First-principles data

the gas-phase dissociation SnClBr⁻ → SnBr⁻ + Cl by ωB97M-V//ωB97X-D3(BJ) (remark: not checked against measurements) -> energy of dissociation at 0 K 4.17 eV
tetragonal (P42/nmc) HfO2 co-doped with 6.25 at.% La and 6.25 at.% Nb (cation basis), on a (001) polar-phase template at 0% epitaxial strain, in its own energetically favored orientation, one Hf28La2Nb2O64 quasirandom configuration by r2SCAN+rVV10 (remark: the tetragonal cell is distorted, and is tetragonal only on average) -> effective CN of La 7.7, average bond length of La 2.411 Å, effective CN of Hf 6.5, average bond length of Hf 2.130 Å, effective CN of Nb 4.6, average bond length of Nb 1.933 Å
GaMe3 adsorbed on bare Rh(111), coverage 1.01 per nm², reacted: split into GaCH3 (on Rh) and 2 × CH3 (on Rh), 2 Ga-C bonds opened by r2SCAN+rVV10 -> d_min(Ga_ads-Rh_surf) 2.42 Å, d_min(C_ads-Rh_surf) 2.12 Å, d_min(H_ads-Rh_surf) 1.84 Å
clean InP(110) slab, reaction SiH4(g) → SiH3* + H* (dissociative adsorption; SiH3 goes to the P atom and H to the In atom) at two bonded surface atoms (bare In and bare P), 1.47 nm² surface cell by r2SCAN+rVV10 (remark: its k-points omit Γ, so the gap may be too wide) -> highest occupied level of the slab relative to the vacuum level before the reaction -5.61 eV, lowest unoccupied energy level of the starting slab with respect to vacuum -3.66 eV
C-doped t-Hf0.5Zr0.5O2 (P42/nmc, 6.25% C on cation sites), stress-free, Hf15Zr15C2O64 SQS supercell, one configuration by r²SCAN (remark: not checked against measurements; the tetragonal cell is distorted, and is tetragonal only on average) -> pseudocubic short-axis length 5.092 Å, intermediate axis length of the pseudocubic unit cell 5.098 Å, pseudocubic long-axis length 5.206 Å
a shorted capacitor of tetragonal (P4mm) BaTiO3 (001) between Ru-ended RuAl(001) electrodes, 16 cation planes thick, ending in TiO2 below and BaO above, CsCl-type RuAl strained to fit the film, abrupt single-domain model, polarized toward the top interface by PBEsol on r2SCAN+rVV10 geometries (remark: not checked against measurements; the electrode is strained by up to 5.9%; carriers spilled into the film in r2SCAN+rVV10, so barriers and fields reflect a pinned band edge, not the interface) -> electric field across the film thickness (negative when opposing the polarisation) -2.0 MV/cm
cubic Y2O3 (space group Ia-3), vacancy of O next to a vacancy of O, charge +1, spin 1/2, about C2 symmetry, nucleus: O with 4 Y at 2.18 to 2.35 Å, 5.45 Å from the atom with the most spin, mean of 2 alike by HSE06 -> ¹⁷O isotropic hyperfine coupling constant -6.04 MHz, anisotropic ¹⁷O hyperfine coupling constant b (A∥ = a + 2b) -0.93 MHz, ¹⁷O quadrupolar coupling constant CQ -0.73 MHz, asymmetry parameter η 0.48, N↑ − N↓ in the atom's Voronoi cell 0.006 electrons, s-orbital spin population in the atom's PAW sphere 0.001 electrons
breakup of surface-bound CH3CH2CH2 into surface-bound CH3CH2CH and H fragments on (021)-oriented, Si-terminated C49 TiSi2 (crystal axes chosen so that a < c < b) by RPBE//rev-vdW-DF2 (remark: not checked against measurements) -> surface reaction energy ΔE, each adsorbate in its own cell 0.58 eV
the gas-phase reaction Ga(tBu)3 → Ga(tBu)2 + tBu by a collision-limit estimate on ωB97M(2)//PBE0-D3(BJ) (remark: not checked against measurements) -> log10 of the upper-bound first-order rate constant (s⁻¹) in the high-pressure limit at 200 °C -7.1, log10 of the upper-bound first-order rate constant (s⁻¹) in the high-pressure limit at 300 °C -2.2, log10 of the upper-bound first-order rate constant (s⁻¹) in the high-pressure limit at 400 °C 1.3
the gas-phase reaction [La(SiH3)3]2 → 2 La(SiH3)3 by ωB97M-V//PBE0-D3(BJ) (remark: not checked against measurements; a species has a lower, rearranged form) -> ΔH_diss at 298 K 346.1 kJ mol⁻¹, G(products) − G(reactants) at 298 K and 1 bar 252 kJ mol⁻¹, G(products) − G(reactants) at 500 K and 1 bar 192 kJ mol⁻¹, G(products) − G(reactants) at 700 K and 1 bar 135 kJ mol⁻¹
Al1 C1 Ti2 (space group P63/mmc, #194), vacancy-mediated migration of Ru, on the Al sublattice, in a pair with one Al vacancy by r²SCAN (remark: not checked against measurements) -> vacancy–solute binding energy, positive for attraction 0.28 eV
a-GaZnO (Ga:Zn = 1:5), O atom (bonded to 4 Zn; 3.13 Å from the defect) at an O vacancy (charge +2; the missing O was bonded to 4 Zn; nearest metals Zn at 1.9 Å, Zn at 2.4 Å, Zn at 2.7 Å, Zn at 2.8 Å and Ga at 3.1 Å) by r²SCAN (remark: such values missed their lab check; a learned potential made the glass; includes a lasting rearrangement of the glass) -> ¹⁷O C_Q -2.36 MHz, electric field gradient asymmetry parameter 0.78
InP:S (F-43m, [S] = 1.2×10²¹ cm⁻³, 6.25% of the P sublattice), periodically repeated neutral impurity, at the pure host's r2SCAN+rVV10 lattice constants, SOC not included by LAK on r2SCAN geometries (remark: the same calculation in HSE06 missed its lab check; the band is ill-defined at some k-points; the sampled k-points may miss some valleys) -> εF − εv 2.409 eV, blue shift of the absorption edge 0.908 eV, electron optical effective mass 0.337 mₑ, ħω_p 2.24 eV
single Mo adatom at a close-packed step of fcc Co(100) by r2SCAN+rVV10 (remark: this method missed its lab check on barriers; the adatom is metastable, as it's lower once it enters or rearranges the surface) -> activation energy for adatom hopping on the upper terrace 0.395 eV, energy barrier for hops parallel to the step, at its lower edge 0.330 eV, interlayer hopping barrier Ea, upper step edge → lower terrace 0.607 eV, additional step-edge barrier for hopping down, taken as descent saddle energy minus terrace saddle energy 0.276 eV, Eex for descent of the step (from the upper edge) 0.402 eV, Ehrlich–Schwoebel barrier for exchange (step-descent saddle energy minus terrace saddle energy) 0.071 eV
HfO2 (space group Pca21), Mg on Hf's site next to interstitial H, in its lowest form at each charge by r²SCAN (remark: not checked against measurements) -> lowest diagonal component of the elastic dipole tensor in its principal axes, for charge state -1 and a Fermi level at the valence band edge (positive if it swells the crystal) 0.2 eV, P2 (principal elastic dipole components ordered P1 ≤ P2 ≤ P3, positive = expansive), q = -1, EF = E_VBM 2.7 eV, highest elastic dipole principal value for the defect with charge -1, Fermi level at the top of the valence band (expansion positive) 5.3 eV
gas-phase formation of Ti(HCOO)F3 and HF from TiF4 and HCOOH by protonolysis by ωB97M-V//ωB97X-D3(BJ) (remark: this method missed its lab check on transition metals' reaction enthalpies) -> ΔHr(T = 298 K) 38.4 kJ mol⁻¹, reaction Gibbs energy ΔrG at 100 °C and 1 bar 42.6 kJ mol⁻¹, reaction Gibbs energy ΔrG at 200 °C and 1 bar 43.8 kJ mol⁻¹, reaction Gibbs energy ΔrG at 300 °C and 1 bar 44.9 kJ mol⁻¹, reaction Gibbs energy ΔrG at 400 °C and 1 bar 45.9 kJ mol⁻¹